Calculations on an In atom (bonded to 5 O; 3.28 Å from the defect) at interstitial H (charge -1; as a hydroxyl; nearest metals Ga at 2.3 Å, Ga at 2.8 Å, In at 3.3 Å, In at 3.3 Å and In at 3.6 Å) in amorphous InGaZnO4 (cooled at 270 K/ps) with LAK on r²SCAN geometries (remark: such values missed their lab check, which had only other elements; a learned potential made the glass; metals trap two of the electrons, and in HSE06 such forms are almost never as stable as charge +1) yield a ¹¹⁵In nuclear quadrupole coupling constant (C_Q) of 335 MHz.
With RPBE on r²SCAN geometries, we obtain for Nb on Ru's site in amorphous Ru50Ta50 (mean over sites) (remark: the same calculation in r2SCAN missed its lab check; a learned potential made the glass; only 2 sites gave a value; sites were chosen for an easy hop of the host's atom) a vacancy-hop activation energy relative to Ru self-diffusion (migration barrier difference minus binding energy) of -0.37 eV.
With r²SCAN+rVV10, we obtain for the reaction NH2* + EtOH → OEt* + NH3 (EtOH = ethanol) on amorphous Si<sub>3</sub>N<sub>4</sub> with surface densities of 4.3 NH<sub>2</sub> and 4.3 NH per nm² (1.16 nm² cell) (remark: one patch of a glass that a learned potential made; the slab has a lower form) a Bader charge on the reacting Si atom in the transition state of 3.22 e, a Bader charge on the reacting N atom in the transition state of -1.44 e, a Bader charge on the reacting O atom in the transition state of -1.32 e and a Bader charge on the reacting H atom in the transition state of 0.54 e.
With r²SCAN-D4//ωB97X-D3(BJ), we obtain for the gas-phase dissociative ionization e⁻ + W(NtBu)2(NMe2) → W(NtBu)2⁺ + NMe2 + 2 e⁻ (remark: not checked against measurements) a 0 K thermochemical limit for the reaction of 10.30 eV.